Within HSE06 ΔSCF on r2SCAN geometries, Os_Mg in periclase (magnesium oxide) (charge 0, atom: Mg with 6 O at 2.10 to 2.11 Å, 3.0 Å from the defect) (remark: such values missed their lab check, which had only other elements; the frozen core may make Mg's shifts 10 to 20% too large) is found to have a core-level Mg 2p binding-energy shift (relative to the perfect crystal) of 0.04 eV. the Si–O bond-breaking reaction of the SiO2 model cluster Si(OSiH3)2(OH)-OH with HO2⁻ (O–O bond retained) in water (with 3 extra explicit water molecules and 1 M etchant, via an associative route) was studied in ωB97M-V/SMD//B3LYP-D4 (remark: this method missed its lab check; the change with temperature is unreliable), where its Gibbs energy barrier at 80 °C (largest rise from the reactants or any minimum reached first) equals 66.5 kJ/mol and its log10 of the Eyring rate per bond in s⁻¹ (80 °C, 1 mol/L of etchant) equals 3.0. a monolayer of TaOI2 isostructural with NbOI2 (relaxed from a polar initial structure) was studied in r2SCAN+rVV10 (remark: this method missed its lab check; it has no polar well), where its polar displacement of the metals along the metal-oxygen chain axis equals 0.000 Å. Within LAK on r2SCAN geometries, an O atom (bonded to 2 In and 3 Zn at 2.14 to 2.35 Å) in a-InZnO (In:Zn = 1:1) (defect-free, melt-quenched sample 5) (remark: such values missed their lab check; a learned potential made the glass) is found to have a quadrupole coupling C_Q of ¹⁷O of 1.68 MHz. An O atom (bonded to 3 In and 1 Zn; 2.97 Å from the defect) at interstitial H (charge -1; as a hydroxyl; nearest metals Zn at 2.2 Å, Zn at 2.4 Å, Zn at 2.5 Å, In at 2.7 Å and In at 2.7 Å) in a-InZnO (In:Zn = 1:2) was studied in LAK on r2SCAN geometries (remark: such values missed their lab check; a learned potential made the glass; metals trap two of the electrons, and in HSE06 such forms are almost never as stable as charge +1; includes a lasting rearrangement of the glass), where its quadrupole coupling C_Q of ¹⁷O equals -1.50 MHz. the gas-phase dissociative electron attachment e⁻ + GeCl3(NHMe) → GeCl3⁻ + NHMe was studied in CCSD(T)//ωB97X-D3(BJ) (remark: not checked against measurements), where its thermochemical threshold energy at 0 K equals -0.39 eV. surface-bound SiCl2N(CH3)2 on (210)-oriented HfSi (silicon termination, axial lengths b < c < a) was studied in rev-vdW-DF2 (remark: some starts fell apart, so it may be short-lived), where its net Bader charge on the adsorbate equals -0.79 e, its work function change on adsorption (one adsorbate per 1.07 nm²) equals 0.02 eV and its highest harmonic wavenumber of the adsorbate equals 3035 cm-1. Within LDA, a bilayer of GaSe-type GaInSe2 (Se-Ga-In-Se from the bottom) sliding from AbbA BccB to AbbA CaaC stacking (anion positions in capital letters, lowest atomic plane first) (remark: not checked against measurements; the LDA lacks long-range dispersion) is found to have an interlayer binding energy (in AbbA BccB stacking) of 9.88 meV/Å². A Cl atom (bonded to Ta; Cl-Ta 2.26 Å; one of 2 alike) of intact adsorbed TaCl5 on fluorinated (-111) face of monoclinic-phase HfO2 carrying 18.3 fluorine atoms per square nanometer (adsorbate coverage of 0.76 per nm²) was studied in r2SCAN ΔSCF on r2SCAN+rVV10 geometries (remark: its lab check passed, but had no case like this; the surface is metastable, as it has a lower form; partly dissociated, with a bond stretched by over 18%; a bond of the surface opens), where its core-level Cl 2p3/2 binding energy (from the vacuum level of the adsorbate-free surface, calibrated to one measured line) equals 206.48 eV. Within r2SCAN-D4//rev-vdW-DF2, the sublimation Al2(CH2SiMe3)4(OSiMe3)2(s) → Al2(CH2SiMe3)4(OSiMe3)2(g) (CH2SiMe3 has SMILES C[Si](C)(C)[CH2-]) (molecular crystal, sp. gr. P-1, Z(primitive) = 2, assumed isotypic with the In analogue) (remark: the same calculation in rev-vdW-DF2 missed its lab check on differences between like compounds) is found to have a static sublimation energy (no vibrations) of 138.3 kJ/mol, a sublimation enthalpy at 298 K (estimated as the static energy minus 2RT) of 133.3 kJ/mol and a D4 dispersion part of the static sublimation energy of 105.9 kJ/mol. the reaction SiBrI3* → SiBrI2* + I* on Si-terminated Mo5Si3(110) was studied in rev-vdW-DF2 (remark: the barrier may be too low, as DFT didn't follow the whole path), where its Si-I distance in the transition state (breaking bond) equals 3.23 Å, its magnitude of the transition state's imaginary frequency (rigid slab) equals 29 cm-1, its net Bader charge on the adsorbate in the transition state equals -0.72 e and its zero-point correction to the forward barrier equals -0.02 eV. P_O in beta-gallium oxide (O site surrounded by 3 Ga atoms averaging 1.91 Å away, m_tot(q = +2) = 1 μB, m_tot(q = +1) = 0 μB, q = +1 not in its ground-state configuration) was studied in HSE06 + one-dimensional multiphonon theory (remark: one charge is never the lowest (negative U); the host also self-traps holes; the repulsion is overstated; such values missed their lab check badly, and real capture can be far faster), where its direct multiphonon capture cross-section at 300 K (hole capture at charge +1) equals 7.8e-23 cm², its direct multiphonon capture cross-section at 450 K (hole capture at charge +1) equals 1.2e-21 cm², its direct multiphonon capture coefficient at 300 K (hole capture at charge +1) equals 4.7e-16 cm³/s and its activation energy of the capture cross-section near 300 K (hole capture at charge +1) equals 0.18 eV. Within PBE0-D3(BJ)/SMD//B3LYP-D4, the aqueous cleavage of the Si-O bond of Si(OH)2F-OSi(OH)3 (a cluster model of SiO2) by water (1 further explicit water, in pure water, an alternative to the lowest path found, associative path) (remark: this method missed its lab check) is found to have a Gibbs energy barrier at 25 °C (largest rise from the reactants or any minimum reached first) of 80.1 kJ/mol. Within r²SCAN, Ir_Ga in zincblende gallium arsenide (F-43m, No. 216) (N↑ − N↓ equivalent to 0 μB at q = +2 and 1 μB at q = +1) (remark: such values missed their lab check) is found to have an emission width at 0 K (electron capture at charge +2) of 0.11 eV. Within r2SCAN ΔSCF on r2SCAN+rVV10 geometries, a surface O atom (bonded to 2 H and 2 La; donating 2 H bonds to O; 0.3 Å above the adsorbate-free surface's top heavy atom) beside reacted HCl (split into Cl (on La) and H (on O)) on hydroxylated hexagonal La2O3(0001) with a surface OH concentration of 10.0 × 10¹⁴ cm⁻² (adsorbate coverage of 0.83 per nm²) (remark: its lab check passed, but had no case like this; one of several forms of this termination; the surface is metastable, as it has a lower form; other products may be lower; a little less sure, as it converged slowly) is found to have a core-level O 1s binding energy (from the vacuum level of the adsorbate-free surface, calibrated to one measured line) of 536.17 eV. an extra Y atom in amorphous sp²-bonded BN (charge +1, mean over cells' lowest sites) was studied in r²SCAN (remark: this method missed its lab check; the glass is a bond-switching model), where its distance from Y to its nearest atom equals 2.32 Å.